Calculated properties

With LDA, we obtain for Sc2VN3 (P-3m1) an enthalpy of formation of -2.0 eV/atom.

With PBEsol, we obtain for B2 CoGa (Pm-3m) (remark: doubtful: it includes the strain energy of another functional's geometry) an enthalpy of formation of -0.3 eV/atom. As measured, it has a formation enthalpy of -71 kJ/mol (B2).

Calculations on iridium tribromide (C2/m) with r2SCAN+rVV10 (remark: doubtful: it includes the strain energy of another functional's geometry) yield an enthalpy of formation of -0.6 eV/atom. When it is measured, the formation enthalpy is -33.1 kcal/mol (298 K).

Calculations on HfZrC2 (P4/mmm) with PET-OMAD-S (machine-learned potential) yield an enthalpy of formation of -1.0 eV/atom.

With r2SCAN+D3(BJ), we obtain for Na2Au (I4/mcm) (remark: doubtful: it includes the strain energy of another functional's geometry) an enthalpy of formation of -0.3 eV/atom.

Calculations on Ta2Nb3N5 (Amm2) with PET-MAD-S 1.6 (machine-learned potential) yield an enthalpy of formation of -1.4 eV/atom.

Calculations on TaNb3As2Sb2 (Pmm2) with r2SCAN+rVV10 (remark: doubtful: it includes the strain energy of another functional's geometry) yield an enthalpy of formation of -0.4 eV/atom.

Calculations on rhombohedral Al4C3 (R-3m) with r2SCAN+D4 (remark: doubtful: it includes the strain energy of another functional's geometry) yield an enthalpy of formation of -0.3 eV/atom. When it is measured, the formation enthalpy is -209.2 kJ/mol (hexagonal, 298 K).

With r²SCAN, we obtain for Rb4B4Se9S3 (P1) an enthalpy of formation of -0.7 eV/atom.

Calculations on Hf4TaC5 (I4/m) with PBEsol yield an enthalpy of formation of -1.0 eV/atom.

Calculations on a sheet of TiVS4 (P2/m) (1 layer) with LDA (remark: doubtful: it includes the strain energy of another functional's geometry) yield an enthalpy of formation of -1.2 eV/atom.

With PBEsol, we obtain for BaPbTi2O6 (I4mm) an enthalpy of formation of -2.8 eV/atom.